First-principles data

PBE gives CuGe2Sn3O6 [P4mm] a magnetization M of 0.01 Bohr magnetons per atom.
r²SCAN gives IrLaGe3 [I4mm] (under 2 GPa pressure) a volume per atom of 19.6 Å³ per atom.